Computed values

indium(III) phosphide in Cmc2₁, orthorhombic | r2SCAN meta-GGA | calculated E_gap 1.10 eV [measured: InP (phase not stated): band gap = 1.35 eV (p-type layer)]
alpha-Ga₄GeO₈ in C2/m, monoclinic | DD-r²SCANH | calculated E_gap 5.69 eV
Ba₃SrNb₂O₉ in P3̄m1, trigonal, -4.5% equibiaxial strain in (101̄0), other strain components zero | HSE06 hybrid DFT | calculated E_gap 4.52 eV
monoclinic hafnia, +3% uniaxial strain parallel to [001] | HSE06 hybrid DFT | calculated E_gap 5.77 eV [measured: unstrained HfO2 (monoclinic, P21/c): band gap = 6.0 eV (approximate)]
Mo₆Ge₂P in P6̄2m, hexagonal | r²SCAN-L | calculated E_gap 0.00 eV
Te4AsP3Se2 in Cm | HSE06+D3(BJ) | calculated E_gap 0.53 eV
La3YO in Pm-3m, at 0.5 GPa | HSE12s | calculated E_gap 0.00 eV
MgZn₂Se₃ in P4̄m2, tetragonal | DFT-LDA | calculated E_gap 1.40 eV
SrCaNI in R3m, rhombohedral | HSE06 hybrid DFT | calculated E_gap 3.10 eV
SBr in Aea2, orthorhombic, at a pressure of 2 GPa | HSE06+D3 | calculated E_gap 2.99 eV
L12 Ni3Fe in Pm-3m, -1% uniaxial strain along [110] | r2SCAN meta-GGA | calculated E_gap 0.00 eV
CsZnTlH4 in I4mm | r2SCAN meta-GGA | calculated E_gap 1.46 eV